BiSbSe3, two-dimensional structure, +1.2% biaxial strain in its plane
functional: r2SCAN
remark: doubtful
electron affinity: 5.13 eV

indium(II) sulfide, two-dimensional structure
functional: PBE+D3(BJ)+SOC
electron affinity: 4.54 eV